Simulation summary

Task: estimate the r2SCAN + spin-orbit coupling result for TmAgSi [P-62m] (remark: The undoped crystal's own electrons and holes change the coefficient by 10 μV/K or more up to 10²¹ per cm³ at 300 K, up to 10²¹ at 600 K and up to 10²¹ at 900 K, and the second set's often at heavier doping and lower temperature too. Those values, of which some even have their sign reversed, hang on the overlap, and on giving electrons and holes the same relaxation time. r2SCAN can close a real gap. In the DFT code and without spin-orbit coupling, HSE06 gives these bands no gap).
Answer: undoped carriers of each sign (300 K) 3e+20 per cm³, undoped carriers of each sign (600 K) 3.6e+20 per cm³ and undoped carriers of each sign (900 K) 4.5e+20 per cm³

Q: What does HSE06 + spin-orbit coupling give for CuBi2AgO2Se2 [P-4m2]?
A: The undoped carriers of each sign (600 K) is 1.8e+16 per cm³ and the undoped carriers of each sign (900 K) is 5.9e+17 per cm³.

Q: What does HSE06 + spin-orbit coupling give for BaIrP [P213]?
A: The undoped carriers of each sign (300 K) is 1.2e+21 per cm³, the undoped carriers of each sign (600 K) is 1.2e+21 per cm³ and the undoped carriers of each sign (900 K) is 1.2e+21 per cm³.

Q: What does r2SCAN + spin-orbit coupling give for SnCa4S5 [I4]?
A: The undoped carriers of each sign (900 K) is 5.4e+15 per cm³.

Task: estimate the HSE06 + spin-orbit coupling result for AlNb4C3 [P6_3/mmc].
Answer: undoped carriers of each sign (300 K) 6.2e+21 per cm³, undoped carriers of each sign (600 K) 6.2e+21 per cm³ and undoped carriers of each sign (900 K) 6.1e+21 per cm³

Q: What does r2SCAN + spin-orbit coupling give for ordered Hg0.5Zn0.5Se [I-42d] (remark: The undoped crystal's own electrons and holes change the coefficient by 10 μV/K or more up to 10¹⁸ per cm³ at 600 K and up to 10¹⁹ at 900 K, and the second set's often at heavier doping and lower temperature too. Those values, of which some even have their sign reversed, hang on the gap, and on giving electrons and holes the same relaxation time. r2SCAN usually makes a gap too narrow. HSE06 gives these bands a gap of 0.92 eV)?
A: The undoped carriers of each sign (300 K) is 1e+15 per cm³, the undoped carriers of each sign (600 K) is 1.7e+17 per cm³ and the undoped carriers of each sign (900 K) is 1.3e+18 per cm³.

Task: estimate the HSE06 + spin-orbit coupling result for Bi4Ba7O [C2/m].
Answer: undoped carriers of each sign (600 K) 4.8e+15 per cm³ and undoped carriers of each sign (900 K) 3.8e+17 per cm³

Task: estimate the HSE06 + spin-orbit coupling result for La2Zn6Ge3 [P-62m].
Answer: undoped carriers of each sign (300 K) 2.7e+20 per cm³, undoped carriers of each sign (600 K) 3e+20 per cm³ and undoped carriers of each sign (900 K) 3.6e+20 per cm³

Q: What does r2SCAN + spin-orbit coupling give for RuPS [P2_1/c] (remark: The undoped crystal's own electrons and holes change the coefficient by 10 μV/K or more up to 10¹⁸ per cm³ at 600 K and up to 10¹⁹ at 900 K, and the second set's often at heavier doping and lower temperature too. Those values hang on the gap, and on giving electrons and holes the same relaxation time. r2SCAN usually makes a gap too narrow. HSE06 gives these bands a gap of 1.23 eV)?
A: The undoped carriers of each sign (600 K) is 2.6e+17 per cm³ and the undoped carriers of each sign (900 K) is 5.3e+18 per cm³.

Q: What does r2SCAN + spin-orbit coupling give for Bi2AlLiRb2 [Ibam] (remark: The undoped crystal's own electrons and holes change the coefficient by 10 μV/K or more up to 10¹⁸ per cm³ at 600 K and up to 10¹⁹ at 900 K, and the second set's often at heavier doping and lower temperature too. Those values hang on the gap, and on giving electrons and holes the same relaxation time. r2SCAN usually makes a gap too narrow. HSE06 gives these bands a gap of 0.55 eV)?
A: The undoped carriers of each sign (300 K) is 9.7e+13 per cm³, the undoped carriers of each sign (600 K) is 1.1e+17 per cm³ and the undoped carriers of each sign (900 K) is 2.2e+18 per cm³.

Task: estimate the r2SCAN + spin-orbit coupling result for PrZn3P3 [P63/mmc] (remark: The undoped crystal's own electrons and holes change the coefficient by 10 μV/K or more up to 10¹⁹ per cm³ at 300 K, up to 10²⁰ at 600 K and up to 10²⁰ at 900 K, and the second set's often at heavier doping and lower temperature too. Those values, of which some even have their sign reversed, hang on the gap, and on giving electrons and holes the same relaxation time. r2SCAN usually makes a gap too narrow. In the DFT code and without spin-orbit coupling, HSE06 gives these bands a gap of 0.46 eV).
Answer: undoped carriers of each sign (300 K) 1.4e+18 per cm³, undoped carriers of each sign (600 K) 1.6e+19 per cm³ and undoped carriers of each sign (900 K) 4.7e+19 per cm³

Q: What does HSE06 + spin-orbit coupling give for BiAgS2 [R-3m]?
A: The undoped carriers of each sign (600 K) is 1.3e+17 per cm³ and the undoped carriers of each sign (900 K) is 2.3e+18 per cm³.

Q: What does r2SCAN + spin-orbit coupling give for Ba3Te2S [P-3m1]?
A: The undoped carriers of each sign (900 K) is 2.5e+15 per cm³.

Task: estimate the r2SCAN + spin-orbit coupling result for Ba5TeSe4 [Immm].
Answer: undoped carriers of each sign (900 K) 5e+14 per cm³

Task: estimate the r2SCAN + spin-orbit coupling result for Nb2FePdSn2 [I-42d] (remark: The undoped crystal's own electrons and holes change the coefficient by 10 μV/K or more up to 10¹⁹ per cm³ at 600 K and up to 10²⁰ at 900 K, and the second set's often at heavier doping and lower temperature too. Those values, of which some even have their sign reversed, hang on the gap, and on giving electrons and holes the same relaxation time. HSE06 gives these bands a gap of 0.81 eV).
Answer: undoped carriers of each sign (600 K) 6.5e+17 per cm³ and undoped carriers of each sign (900 K) 1e+19 per cm³

Task: estimate the HSE06 + spin-orbit coupling result for ZrAg2BaS4 [I222].
Answer: undoped carriers of each sign (900 K) 3.3e+15 per cm³

Task: estimate the r2SCAN + spin-orbit coupling result for ordered CdTe0.5S0.5 [R3m] (remark: The undoped crystal's own electrons and holes change the coefficient by 10 μV/K or more up to 10¹⁹ per cm³ at 600 K and up to 10¹⁹ at 900 K, and the second set's often at heavier doping and lower temperature too. Those values, of which some even have their sign reversed, hang on the gap, and on giving electrons and holes the same relaxation time. r2SCAN usually makes a gap too narrow. HSE06 gives these bands a gap of 0.59 eV).
Answer: undoped carriers of each sign (300 K) 4.1e+16 per cm³, undoped carriers of each sign (600 K) 1.1e+18 per cm³ and undoped carriers of each sign (900 K) 4.7e+18 per cm³

Task: estimate the HSE06 + spin-orbit coupling result for Cu2P7 [C2/m].
Answer: undoped carriers of each sign (600 K) 2e+14 per cm³ and undoped carriers of each sign (900 K) 2.9e+16 per cm³

Q: What does HSE06 + spin-orbit coupling give for Bi2Sr4O [P2_1/m]?
A: The undoped carriers of each sign (300 K) is 6.4e+16 per cm³, the undoped carriers of each sign (600 K) is 1.1e+18 per cm³ and the undoped carriers of each sign (900 K) is 4.8e+18 per cm³.

Q: What does r2SCAN + spin-orbit coupling give for La2CuAlS5 [Cmc21]?
A: The undoped carriers of each sign (900 K) is 3.1e+16 per cm³.

Task: estimate the HSE06 + spin-orbit coupling result for InSe3 [P1].
Answer: undoped carriers of each sign (900 K) 2.1e+16 per cm³

Task: estimate the r2SCAN + spin-orbit coupling result for ordered Hf0.5Ti0.5S2 [C2/m] (remark: The undoped crystal's own electrons and holes change the coefficient by 10 μV/K or more up to 10¹⁸ per cm³ at 600 K and up to 10¹⁹ at 900 K, and the second set's often at heavier doping and lower temperature too. Those values hang on the gap, and on giving electrons and holes the same relaxation time. r2SCAN usually makes a gap too narrow. HSE06 gives these bands a gap of 1.09 eV).
Answer: undoped carriers of each sign (300 K) 1.3e+15 per cm³, undoped carriers of each sign (600 K) 9.3e+17 per cm³ and undoped carriers of each sign (900 K) 1.1e+19 per cm³

Q: What does r2SCAN + spin-orbit coupling give for chalcopyrite GaLiTe2 [I-42d]?
A: The undoped carriers of each sign (900 K) is 1.5e+15 per cm³.

Q: What does HSE06 + spin-orbit coupling give for Ga2GeS [I-42d]?
A: The undoped carriers of each sign (900 K) is 2.6e+15 per cm³.